1. tetragonal AlIr2TiY (I-4m2), (100) surface, 6.0 Å film: hybrid DFT (HSE06) computed bandgap 0.0 eV
2. tetragonal Ge3Si (I-42d): HISS computed bandgap 1.3 eV
3. tetragonal Au3V (P4/nmm), (110) surface, 4.4 Å film: DFT (PBEsol) computed bandgap 0.0 eV
4. NbSn2 (I4/mmm): DFT (r2SCAN) computed bandgap 0.0 eV; vs experiment: NbSn2 (Fddd): band gap 0 eV (a metal, no gap)